Computed values

rev-vdW-DF2 run on NbF5* + SiH3* → NbF4* + SiH3F* on NbSi2(10-12) (Si termination) (remark: the saddle is only one stage's, and another may be higher; a lower path, on which other bonds change too, may exist; DFT didn't follow the whole path) finished: Nb-F distance in the transition state (breaking bond) = 2.03 Å, F-Si distance in the transition state (forming bond) = 2.12 Å, magnitude of the transition state's imaginary frequency (rigid slab) = 129 cm-1, net Bader charge on the adsorbate in the transition state = -1.05 e, zero-point correction to the forward barrier = 0.01 eV